Computed values

| crystal | symmetry | theory | ΔHf [eV atom⁻¹] |
|---|---|---|---|
| Cd₂ZnPSCl | Cc | DFT-r2SCAN | -0.69 |
| KPd₃GeSi | P6̄m2 | DFT-r2SCAN | -0.48 |